Computed values

RPBE ΔSCF on r2SCAN+rVV10 geometries gives a surface Ru atom (bonded to H and 9 Ru, and to Al of the adsorbate; 0.1 Å above the adsorbate-free surface's top heavy atom) beside intact adsorbed AlHMe2 on bare Ru(0001) (coverage 0.99 per nm²) (remark: its lab check passed, but had no case like this; at best metastable, as a reacted form is lower) a binding energy of the Ru 3d5/2 photoemission line (zero at the Fermi level, calibrated using one measured line) of 279.75 eV and a ΔBE(Ru 3d5/2) vs. the substrate peak of -0.25 eV.